DFT results

| Formula | Space group | System | Functional | Remark | Result |
|---|---|---|---|---|---|
| La₁.₇₅Gd₀.₂₅CuO₄ | I4/mmm | random alloy | r2SCAN | - | mixing energy 3.3 meV/atom; regular-solution interaction parameter 0.104 eV per shared site; net magnetic spin moment μ_spin 0.00 μ_B/atom; density 6.87 g/cc; volume expansion relative to Vegard's rule 0.0 % |
| LaSc₀.₃₇₅Lu₀.₆₂₅O₃ | Pnma | random alloy | r2SCAN | - | mixing energy 7.1 meV/atom; regular-solution interaction parameter 0.151 eV per shared site; density 7.35 g/cc; volume expansion relative to Vegard's rule 0.1 % |
| Hf₀.₂₅Sc₀.₇₅CoGe | Pnma | random alloy | r2SCAN | - | mixing energy 2.3 meV/atom; regular-solution interaction parameter 0.037 eV per shared site; net magnetic spin moment μ_spin 0.10 μ_B/atom; density 7.59 g/cc; volume expansion relative to Vegard's rule -0.1 % |
| Sc₀.₂₅Ti₀.₇₅B₂ | P6/mmm | random alloy | r2SCAN | - | mixing energy 8.5 meV/atom; regular-solution interaction parameter 0.136 eV per shared site; density 4.29 g/cc; volume expansion relative to Vegard's rule -0.2 % |
| Cr₀.₅Co₀.₅Si | P2₁3 | random alloy | r2SCAN | - | mixing energy 40.3 meV/atom; regular-solution interaction parameter 0.323 eV per shared site; net magnetic spin moment μ_spin 0.26 μ_B/atom; density 6.06 g/cc; volume expansion relative to Vegard's rule 0.4 % |
| SbBiSe₃ | Pnma | random alloy | r2SCAN+rVV10 | - | mixing energy 0.9 meV/atom; regular-solution interaction parameter 0.009 eV per shared site; density 6.69 g/cc; volume expansion relative to Vegard's rule 0.3 % |
| SnTe₀.₅S₀.₅ | Pnma | random alloy | r2SCAN+rVV10 | - | mixing energy 29.1 meV/atom; regular-solution interaction parameter 0.233 eV per shared site; density 5.72 g/cc; volume expansion relative to Vegard's rule 2.1 % |
| AgGa₀.₇₅Al₀.₂₅Se₂ | I4̄2d | random alloy | r2SCAN | - | mixing energy 0.6 meV/atom; regular-solution interaction parameter 0.013 eV per shared site; density 5.44 g/cc; volume expansion relative to Vegard's rule 0.0 % |
| Fe₀.₂₅Au₀.₇₅ | Im3̄m | random alloy | r2SCAN | The cell didn't keep the structure that is given, since it was strained by 20%, so its values are those of a distorted form | mixing energy 49.2 meV/atom; regular-solution interaction parameter 0.263 eV per shared site; net magnetic spin moment μ_spin 0.80 μ_B/atom; density 16.31 g/cc; volume expansion relative to Vegard's rule 12.1 % |
| Cu₀.₃₆₇Ag₀.₆₃₃GaO₂ | R3̄m | random alloy | r2SCAN | - | mixing energy 12.2 meV/atom; regular-solution interaction parameter 0.211 eV per shared site; density 6.94 g/cc; volume expansion relative to Vegard's rule 0.0 % |
| Rh₀.₂₆₇Al₀.₇₃₃P | F4̄3m | random alloy | r2SCAN | - | mixing energy 137.3 meV/atom; regular-solution interaction parameter 1.404 eV per shared site; density 3.28 g/cc; volume expansion relative to Vegard's rule 0.1 % |
| Pd₃Si₀.₂₅P₀.₇₅ | Pnma | random alloy | r2SCAN | - | mixing energy -1.3 meV/atom; regular-solution interaction parameter -0.027 eV per shared site; density 9.92 g/cc; volume expansion relative to Vegard's rule 0.1 % |